1. Mn dopant at the fcc-Cu Σ27[1-10](115) STGB, on a Cu site at a distance of 2.0 Å from the grain boundary plane, 1 solute atom per 1.00 nm² of boundary: DFT-r2SCAN (remark: this method missed its lab check) dopant or impurity segregation energy, bulk Cu substitutional site as zero (negative if trapped) -0.05 eV